Calculated properties

Within SevenNet-l3i5 (machine-learned potential), PbCuBaO₄ in No. 107 is found to have a lowest zone-center optical phonon frequency (negative if imaginary) of -47.25 cm-1.

Within r2SCAN, Hf₃Si₅C₈ in No. 81 is found to have a mass density of 6.532 g/cm3, an avg. NN distance rNN of 1.952 Å, an a-axis lattice constant of 4.651 Å, a unit cell dimension c of 9.073 Å and a mean distance between the hafnium site and the 4 closest atoms of 2.142 Å.